DFT results

PBE+D3 gives SrCa3O4 in C2/m a calculated Eg of 3.49 eV.
PBE0@PBE predicts that a (10-11)-oriented Li2SnN2 surface in P-3m1, trigonal (5.1 Å thin film) has a calculated Eg of 2.53 eV.